According to r2SCAN, the InSn₅ (010) surface [No. 65] (14.4 Å thick layer) (remark: doubtful) has a surface energy of 0.4 J/m2. According to BEEF-vdW, the Mn₈N (111) surface [No. 225] (16.5 Å thick layer) (remark: doubtful) has an electron work function of 5.2 eV. According to PBEsol, MnFePt₂Ni₇ [No. 8] has a net magnetic moment μ of 1.0 μB per atom. At the PBEsol level, the Ba₂TbNbO₆ (100) surface [No. 87] (8.9 Å thick layer) shows an average distance from each atom to its closest neighbor of 2.100 Å, a slab thickness between the outermost nuclei of 8.034 Å and a shortest interatomic distance of 1.837 Å.